Computed values

- La₃Al₂RhO₉ [P3̄m1]: hybrid DFT (HSE06) computed direct band gap 3.98 eV, computed band-gap energy (incl. SOC) 3.49 eV